| crystal | symmetry | case | functional | remark | average electron effective mass [m_e] |
|---|---|---|---|---|---|
| Ba2 S3 Zn1 | Pnma | - | DFT (PBEsol) | - | 0.55 |
| monoclinic benzene (C6H6) | - | +1.5% biaxial strain parallel to (001) | optB88-vdW | - | 1.53 |
| Ga1 In1 Se3 Te1 Zn1 | P1 | uniaxial strain ε = +1.2% along [100] | PBEsol+D3(BJ) | - | 0.13 |
| C10H24Cu2N4O8 | P-1 | under an applied pressure of 1 GPa | HISS | not the ground state; doubtful: the k-points may have missed a band edge, or a crossing of bands | 6.99 |
| Cl2 Nb1 Se2 | - | two-dimensional structure, uniaxially strained in-plane by +1%, normal to a shortest lattice vector | DFT (PBEsol) | - | 1.74 |
| Ac4 Ge1 I4 Si1 | P2/m | -1.2% biaxial strain parallel to (001) | rev-vdW-DF2 | doubtful: the gap is so narrow that the bands may be inverted | 0.31 |
| Rb2SnBr2I2 | I4/mmm | on the lattice of Rb2GeBr2I2 | DFT (PBEsol) | - | 0.08 |
| Li1 Rh1 Sb1 Sc1 | F-43m | - | r2SCAN+rVV10 | - | 0.48 |
| F1 H5 Sn1 Tl2 | I4mm | - | optPBE-vdW | doubtful | 0.52 |
| Al1 Te1 | C2/m | - | rev-vdW-DF2 | doubtful | 0.43 |
| PbSnS2 | Amm2 | - | v2-sregTM | - | 0.22 |
| Cs1 Hg1 N3 O6 | R3 | -4.5% biaxial strain parallel to (0001), zero out-of-plane strain | WC | - | 0.65 |
| Hf3 S4 Se2 | - | two-dimensional structure | r2SCAN meta-GGA | doubtful | 0.38 |
| O | P4_2/mnm | - | rev-vdW-DF2 | - | 1.80 |
| C8H26Al2N4 | P-1 | - | GLLB-SC | - | 1.21 |
| C22H18B2 | P2_1/c | under an applied pressure of 4 GPa | r2SCAN+D4 | - | 1.44 |